monoclinic KAlTe2 (potassium aluminum telluride) (C2/c, no. 15) by r2SCAN+rVV10 -> formation energy per atom -0.92 eV per atom
monoclinic TlIr5Se8 (thallium iridium selenide) (C2/m, no. 12) by r2SCAN+rVV10 -> crystal density 10.02 g/cc, energy relative to the most stable decomposition products 125 meV/atom, cohesive energy (E_coh) 4.70 eV per atom
Mn4As2Te (R-3m) by DFT-HSE06 -> calculated band gap Eg 1.18 eV
orthorhombic Li2CoCl4 (lithium cobalt chloride) (Cmmm, no. 65) by r2SCAN+rVV10 -> crystal density 2.76 g/cc, energy relative to the most stable decomposition products 5 meV/atom, cohesive energy (E_coh) 3.60 eV per atom
YbHfO3 (Pnma) by DFT-r2SCAN -> mean atomic volume 12.7 Å³ per atom
trigonal Hf2N2Se (P-3m1, no. 164) by DFT-HSE06 -> formation energy per atom -1.77 eV per atom
ZnIn2SnSb4 (I-42m) by r2SCAN+rVV10 -> formation energy per atom -0.14 eV per atom
KPrP4O12 (P21) by DFT-r2SCAN -> bulk modulus 47 GPa